DFT results

bare C54-TiSi2(001) versus amorphous SiO2 with 4.1 OH per nm², initial uptake of HfCl4 with no inhibitor, precursor at 10 Pa by transition-state theory on r2SCAN+rVV10 (no better than guessing on published processes) (remark: this method missed its lab check on sticking probabilities; first steps on ideal surfaces, not a film's selectivity; one patch of a glass that a learned potential made; the slab has a lower form; this approach missed its lab check on selectivity; uptake on TiSi2(001) may be too high) => log10 of the uptake rate on TiSi2(001) over that on SiO2 (150 °C) 0.0, log10 of the uptake rate on TiSi2(001) over that on SiO2 (250 °C) 0.0, log10 of the uptake rate on TiSi2(001) over that on SiO2 (350 °C) 0.0